Within DFT-r2SCAN, a (101) slab of Rb2TeBr4I2 (space group I4/m) (12.7 Å film) is found to have an ionization potential of 6.12 eV.
Within MACE-MPA-0 (machine-learned potential), Mg2Zn4S5Te (space group Cm) is found to have a shear modulus (Hill average) of 21.77 GPa, a Young's modulus (Hill average) of 57.59 GPa, a highest zone-centre vibration of the computed cell of 344.7 cm⁻¹, a Poisson's ratio (Hill average) of 0.323, a longitudinal speed of sound in a polycrystal of 4.772 km/s and a transverse speed of sound in a polycrystal of 2.442 km/s.
Within PET-OMAD-S (machine-learned potential), the Zn_Ga defect (site 5 of 6) in Ga6AlSb7 (space group P1) (1 in 12) is found to have a substitution energy of 0.40 eV.
Within HSE12s, BaO2 (space group Cmce) is found to have a computed widest gap near the Fermi level of 4.632 eV and a computed gap between filled and empty levels of 4.632 eV.
Within DFT-PBEsol, a (100) slab of BaNi2Ga2 (space group I4/mmm) (10.4 Å film) is found to have a work function of 3.34 eV.
The neutral V_Ag defect (site 1 of 2) in ScAg2GaS4 (space group I-4) (32-atom cell) was studied in DFT-HSE06, where its computed widest gap near the Fermi level equals 2.911 eV and its computed gap between filled and empty levels equals 0.000 eV.
Within DFT-HSE06, a (100) slab of W2Co3Pt4 (space group C2/m) (12.1 Å film) is found to have a computed band gap of 0.00 eV.
Within DFT-PBEsol, a (010) slab of Ru3GaAl2 (space group Cmmm) (19.0 Å film) is found to have a density of states within about 0.2 eV of the Fermi level of 0.931 states/eV per atom.
The In_Au defect in SrMgAu2Ge2 (space group C2/m) (1 in 8) was studied in vdW-DF2 (remark: doubtful: it includes the strain energy of another functional's geometry), where its substitution energy equals 0.68 eV.
Within DFT-PBEsol, a (100) slab of YNi2Al2 (space group I4/mmm) (4.0 Å film) is found to have a work function of 3.91 eV.
Within HISS, the Li_Si defect in γ-Ni2SiO4 (1 in 4) is found to have a computed widest gap near the Fermi level of 2.347 eV, a computed gap between filled and empty levels of 0.000 eV, a net spin moment of the cell of 13 μB and a largest spin moment on one atom of 1.739 μB.
La5Lu3Si8O28 (space group P1) was studied in DFT-PBEsol, where its bulk modulus equals 136 GPa.
Within DFT-r2SCAN, the neutral V_Pd defect (site 1 of 3) in Zr3Pd5 (space group P4/mmm) (32-atom cell) is found to have a mean outward shift of the defect site's first shell of neighbours of -0.028 Å and a largest shift of a host atom of 0.033 Å.
Within DFT-PBEsol, a (110) slab of Nb5Se4 (space group I4/m) (20.9 Å film) is found to have a surface energy of 0.77 J/m².
Within DFT (LDA), B5P2AsBiSb (space group P1) (remark: doubtful: it includes the strain energy of another functional's geometry) is found to have an energy of mixing from B5P2AsSb2 and B5P2AsBi2 in the P1 structure of 0.608 meV/atom.
ordered Au2Sn0.5Si0.25Ge0.25Sb (space group C2/m) was studied in r²SCAN-L (remark: doubtful: it includes the strain energy of another functional's geometry), where its energy of mixing from Au4SnGeSb2 and Au4SnSiSb2 in the Imma structure equals 0.180 meV/atom.
Within DFT-PBEsol, SrNiGe2 (space group Cmcm) is found to have a formation energy of -0.57 eV per atom.
Within DFT-HSE06, a (110) slab of LaYPdCu (space group F-43m) (7.5 Å film) is found to have a work function of 2.95 eV.
The neutral O_i defect in ordered Ge0.5Si0.5O2 (space group P-421m) (24-atom cell, from the pure elements) was studied in LAK (remark: doubtful: it includes the strain energy of another functional's geometry), where its formation energy equals 4.76 eV.
Within DFT-r2SCAN, the neutral Cu_Al defect (next to 7 Al, 3 Cu and 2 Mo) in TaMoCuAl8 (space group Cm) (33-atom cell) (remark: doubtful: the average over energy may be far from the value at the Fermi level itself, and can even change the other way) is found to have a density of states within about 0.4 eV of the Fermi level of 0.247 states/eV per atom.
A neutral Te-on-Ti antisite in Hf2TiTe6 (space group R-3) (36-atom cell) was studied in r²SCAN+D3(BJ), where its mean outward shift of the defect site's first shell of neighbours equals 0.155 Å and its largest shift of a host atom equals 0.169 Å.
Within DFT-PBEsol, a (100) slab of SrCl4 (space group P-1) (5.1 Å film) is found to have a surface energy of 0.14 J/m².
Within DFT-HSE06, a (100) slab of Y3Pd2 (space group P4/mbm) (7.7 Å film) is found to have a density of states within about 0.2 eV of the Fermi level of 0.889 states/eV per atom.
Within PBEsol+DMFT, a (010) slab of LaCoN3 (space group C2/m) (4.0 Å film) is found to have a largest lasting moment of a d shell in the paramagnet of 0.254 μB and a largest instantaneous moment of a d shell of 1.422 μB.